Simulation summary

- MoSe₃SnTe [Pm], 2D sheet, 2 layers: LDA (remark: doubtful) work function 5.59 eV
- CuGaMn [P6₃/mmc], (11-20) facet, 8.2 Å film: r2SCAN surface energy σ 1.43 J/m2
- Al₅Rh₂ [P6₃/mmc], Sn incorporated on the Al sublattice (next to 8 Al and 4 Rh), 1 in 20: BLYP average DOS within approximately ±0.4 eV of the Fermi level 0.226 states/eV per atom
- HgS [Pmmn], (100) surface, 8.4 Å film: PBEsol surface energy σ 0.21 J/m2